## Mo2C [Pbcn], Ca migration by the vacancy mechanism, on Mo's site, paired with a vacancy of Mo, axes a < c < b, rich limits set by the pure elements or spontaneous vacancies, ignoring other compounds
r2SCAN meta-GGA results
remark: this method missed its lab check; diffusion in real samples may be far faster
diffusion activation energy at the equilibrium vacancy concentration under Mo-rich conditions: 4.89 eV
diffusion activation energy at the equilibrium vacancy concentration under C-rich conditions: 4.64 eV

## ScAl [Pm3̄m], vacancy-mediated migration of potassium, on Sc's site, paired with a vacancy of Sc, rich limits set by the pure elements or spontaneous vacancies, ignoring other compounds
optB86b-vdW on r²SCAN geometries results
remark: the same calculation in r2SCAN missed its lab check; the whole cell distorts, so it may depend on the cell's size; may not be converged with the cell's size; an upper bound; diffusion in real samples may be far faster
diffusion activation energy at the equilibrium vacancy concentration under Sc-rich conditions: 2.80 eV
diffusion activation energy at the equilibrium vacancy concentration under Al-rich conditions: 1.85 eV

## Nb₄N₃ [I4/mmm], vacancy-mediated migration of rhenium, on Nb's site, paired with a vacancy of Nb, rich limits set by the pure elements or spontaneous vacancies, ignoring other compounds
PBEsol on r²SCAN geometries results
remark: the same calculation in r2SCAN missed its lab check; diffusion in real samples may be far faster
diffusion activation energy at the equilibrium vacancy concentration under Nb-rich conditions: 5.67 eV
diffusion activation energy at the equilibrium vacancy concentration under N-rich conditions: 3.63 eV

## ZrSi₂ [Cmcm], vacancy-mediated migration of tungsten, on Zr's site, paired with a vacancy of Zr, axes c < a < b, rich limits set by the pure elements or spontaneous vacancies, ignoring other compounds
r2SCAN meta-GGA results
remark: this method missed its lab check; an upper bound; diffusion in real samples may be far faster
diffusion activation energy at the equilibrium vacancy concentration under Zr-rich conditions: 7.47 eV
diffusion activation energy at the equilibrium vacancy concentration under Si-rich conditions: 5.88 eV

## NbC [Fm3̄m], vacancy-mediated migration of sodium, on Nb's site, paired with a vacancy of Nb, rich limits set by the pure elements or spontaneous vacancies, ignoring other compounds
optB86b-vdW on r²SCAN geometries results
remark: the same calculation in r2SCAN missed its lab check; an upper bound; diffusion in real samples may be far faster
diffusion activation energy at the equilibrium vacancy concentration under Nb-rich conditions: 8.12 eV
diffusion activation energy at the equilibrium vacancy concentration under C-rich conditions: 7.99 eV

## Ti₂CN [I4₁/amd], diffusion of titanium-site vanadium via titanium vacancies, an ordered alloy
PBEsol on r²SCAN geometries results
remark: the same calculation in r2SCAN missed its lab check; diffusion in real samples may be far faster
diffusion activation energy at the equilibrium vacancy concentration, bulk Ti reference: 10.30 eV

## Mo₃Al [Pm3̄n], vacancy-mediated migration of yttrium, on Mo's site, paired with a vacancy of Mo, rich limits set by the pure elements or spontaneous vacancies, ignoring other compounds
r2SCAN meta-GGA results
remark: this method missed its lab check; diffusion in real samples may be far faster
diffusion activation energy at the equilibrium vacancy concentration under Mo-rich conditions: 6.31 eV
diffusion activation energy at the equilibrium vacancy concentration under Al-rich conditions: 5.97 eV

## Ta [Im3̄m], vacancy-mediated migration of potassium, on Ta's site, paired with a vacancy of Ta
optB86b-vdW on r²SCAN geometries results
remark: the same calculation in r2SCAN missed its lab check on differences between solutes; may not be converged with the cell's size
activation energy of diffusion with equilibrium vacancies: 2.96 eV
activation energy of diffusion at a fixed vacancy concentration: -0.23 eV

## RuAl [Pm3̄m], vacancy-mediated migration of vanadium, starting from V on Ru's site and a vacancy of Ru, whose lowest pair has V moved to Al's site, rich limits set by the pure elements or spontaneous vacancies, ignoring other compounds
optB86b-vdW on r²SCAN geometries results
remark: the same calculation in r2SCAN missed its lab check; an upper bound; diffusion in real samples may be far faster
diffusion activation energy at the equilibrium vacancy concentration under Ru-rich conditions: 3.26 eV
diffusion activation energy at the equilibrium vacancy concentration under Al-rich conditions: 2.00 eV

## V₂AlC [P6₃/mmc], vacancy-mediated migration of rhenium, on Al's site, paired with a vacancy of Al
optB86b-vdW on r²SCAN geometries results
remark: the same calculation in r2SCAN missed its lab check; diffusion in real samples may be far faster
diffusion activation energy at the equilibrium vacancy concentration, bulk Al reference: 4.24 eV

## Ru₂Al₃ [I4/mmm], vacancy-mediated migration of yttrium, on Ru's site, paired with a vacancy of Ru, rich limits set by the pure elements or spontaneous vacancies, ignoring other compounds
RPBE on r²SCAN geometries results
remark: the same calculation in r2SCAN missed its lab check; an upper bound; diffusion in real samples may be far faster
diffusion activation energy at the equilibrium vacancy concentration under Ru-rich conditions: 4.57 eV
diffusion activation energy at the equilibrium vacancy concentration under Al-rich conditions: 2.89 eV

## OsAl [Pm3̄m], vacancy-mediated migration of manganese, on Os's site, paired with a vacancy of Os, rich limits set by the pure elements or spontaneous vacancies, ignoring other compounds
r2SCAN meta-GGA results
remark: this method missed its lab check; an upper bound; diffusion in real samples may be far faster
diffusion activation energy at the equilibrium vacancy concentration under Os-rich conditions: 4.30 eV
diffusion activation energy at the equilibrium vacancy concentration under Al-rich conditions: 3.41 eV

## TiSi₂ [Cmcm], vacancy-mediated migration of iridium, on Si's site, paired with a vacancy of Si, axes a < c < b, rich limits set by the pure elements or spontaneous vacancies, ignoring other compounds
r2SCAN meta-GGA results
remark: this method missed its lab check; diffusion in real samples may be far faster
diffusion activation energy at the equilibrium vacancy concentration under Ti-rich conditions: 1.45 eV
diffusion activation energy at the equilibrium vacancy concentration under Si-rich conditions: 2.15 eV

## ZrB2 [P6/mmm], Mn migration by the vacancy mechanism, on Zr's site, paired with a vacancy of Zr, rich limits set by the pure elements or spontaneous vacancies, ignoring other compounds
optB86b-vdW on r²SCAN geometries results
remark: the same calculation in r2SCAN missed its lab check; may not be converged with the cell's size; diffusion in real samples may be far faster
diffusion activation energy at the equilibrium vacancy concentration under Zr-rich conditions: 10.26 eV
diffusion activation energy at the equilibrium vacancy concentration under B-rich conditions: 7.10 eV

## Mo₃Si [Pm3̄n], vacancy-mediated migration of manganese, on Mo's site, paired with a vacancy of Mo, rich limits set by the pure elements or spontaneous vacancies, ignoring other compounds
optB86b-vdW on r²SCAN geometries results
remark: the same calculation in r2SCAN missed its lab check; an upper bound; diffusion in real samples may be far faster
diffusion activation energy at the equilibrium vacancy concentration under Mo-rich conditions: 4.37 eV
diffusion activation energy at the equilibrium vacancy concentration under Si-rich conditions: 3.96 eV

## TaC [Fm3̄m], vacancy-mediated migration of osmium, on C's site, paired with a vacancy of C, rich limits set by the pure elements or spontaneous vacancies, ignoring other compounds
RPBE on r²SCAN geometries results
remark: the same calculation in r2SCAN missed its lab check; diffusion in real samples may be far faster
diffusion activation energy at the equilibrium vacancy concentration under Ta-rich conditions: 2.30 eV
diffusion activation energy at the equilibrium vacancy concentration under C-rich conditions: 2.71 eV